First-principles data

DFT-PBEsol run on SrCaPt2Ga (space group Imm2) finished: electronic density of states near the Fermi level (within about 0.2 eV) = 0.403 states/eV per atom, modulus of rigidity (Hill average) = 36.17 GPa, polycrystalline Young's modulus (Hill) = 94.41 GPa, isotropic Poisson ratio (VRH) = 0.305, longitudinal wave velocity of the polycrystalline aggregate = 3.803 km/s, polycrystalline shear wave velocity = 2.014 km/s
DFT-r2SCAN run on Na2GeSeTe (space group P2_1/m) finished: density ρ = 3.695 g/cm^3, average nearest-neighbor distance = 2.696 Å, length of lattice vector a = 8.216 Å, b-axis length = 4.119 Å, length of lattice vector c = 8.828 Å, conventional unit cell angle β = 101.9 degrees
DFT (LDA) run on Sc2NiZn (space group P4/mmm) (remark: doubtful) finished: mean Fermi speed = 4.099 10⁵ m/s
DFT-PBEsol run on AgS2 (space group Cc) finished: atomic volume = 21 Å3/atom